Computed values

When the 119Sn Mössbauer spectrum of CuCdSnO4 (Imma) is calculated with r2SCAN, the Sn Mössbauer isomer shift with respect to CaSnO₃ or SnO₂ is 0.23 mm/s, the Mössbauer quadrupole splitting of tin is 0.53 mm/s, the EFG tensor eigenvalue Vzz for Sn is -6.27 ×10²¹ V/m² and the (Vxx − Vyy)/Vzz at the Sn site is 0.41. We ran r2SCAN+rVV10 on tin-119 Mössbauer spectra of Cs₄SnCl₆ (cesium tin chloride) (R-3c) and found that its Sn Mössbauer isomer shift with respect to CaSnO₃ or SnO₂ is 4.34 mm/s, its Mössbauer quadrupole splitting of tin is 0.04 mm/s, its EFG tensor eigenvalue Vzz for Sn is -0.44 ×10²¹ V/m² and its (Vxx − Vyy)/Vzz at the Sn site is 0.00. When tin-119 Mössbauer spectra of SnNb₂C MAX phase (P6₃/mmc) is calculated with r2SCAN, the Sn Mössbauer isomer shift with respect to CaSnO₃ or SnO₂ is 1.97 mm/s, the Mössbauer quadrupole splitting of tin is 2.13 mm/s, the EFG tensor eigenvalue Vzz for Sn is -25.7 ×10²¹ V/m² and the (Vxx − Vyy)/Vzz at the Sn site is 0.00. When tin-119 Mössbauer spectra of La-Pd-Sn compound LaPd₂Sn₂ (C2/m) is calculated with r2SCAN, the Sn Mössbauer isomer shift with respect to CaSnO₃ or SnO₂ is 1.76 mm/s, the Mössbauer quadrupole splitting of tin is -1.05 mm/s, the EFG tensor eigenvalue Vzz for Sn is 12.6 ×10²¹ V/m² and the (Vxx − Vyy)/Vzz at the Sn site is 0.14. When the 119Sn Mössbauer spectrum of Y5SnS4 (I4/m) is calculated with r2SCAN, the Sn Mössbauer isomer shift with respect to CaSnO₃ or SnO₂ is 1.92 mm/s, the Mössbauer quadrupole splitting of tin is -0.12 mm/s, the EFG tensor eigenvalue Vzz for Sn is 1.41 ×10²¹ V/m² and the (Vxx − Vyy)/Vzz at the Sn site is 0.00. We ran r2SCAN+rVV10 on tin-119 Mössbauer spectra of SnTe₂ (tin telluride) (R-3m) and found that its Sn Mössbauer isomer shift with respect to CaSnO₃ or SnO₂ is 1.98 mm/s, its Mössbauer quadrupole splitting of tin is -0.12 mm/s, its EFG tensor eigenvalue Vzz for Sn is 1.49 ×10²¹ V/m² and its (Vxx − Vyy)/Vzz at the Sn site is 0.00. When the 119Sn Mössbauer spectrum of FeNi9Sn2 (P4/mmm) is calculated with r2SCAN, the Sn Mössbauer isomer shift with respect to CaSnO₃ or SnO₂ is 1.38 mm/s, the Mössbauer quadrupole splitting of tin is -0.12 mm/s, the EFG tensor eigenvalue Vzz for Sn is 1.43 ×10²¹ V/m² and the (Vxx − Vyy)/Vzz at the Sn site is 0.00. When the 119Sn Mössbauer spectrum of Rb2ZnSn (Cmcm) is calculated with r2SCAN, the Sn Mössbauer isomer shift with respect to CaSnO₃ or SnO₂ is 1.99 mm/s, the Mössbauer quadrupole splitting of tin is -0.13 mm/s, the EFG tensor eigenvalue Vzz for Sn is 1.51 ×10²¹ V/m² and the (Vxx − Vyy)/Vzz at the Sn site is 0.47.